* dissociation of adsorbed WBr5 into adsorbed WBr4 and Br on Cl-covered, Si-terminated tetragonal WSi2(112) (6.4 Cl nm⁻²), surface cell area 1.24 nm²: rev-vdW-DF2 (remark: the layer has a lower arrangement that the search missed; the surface itself rearranges; the layer rearranges into a higher form than its reference, and a lower one may exist; may include a further rebuilding of the surface) d(W–Br) at the transition state for the bond being cleaved 3.58 Å, TS imaginary mode frequency with a frozen slab (absolute value) 16 cm⁻¹, net Bader charge on the adsorbate in the activated complex -0.37 e, ZPE correction to E_a,fwd 0.00 eV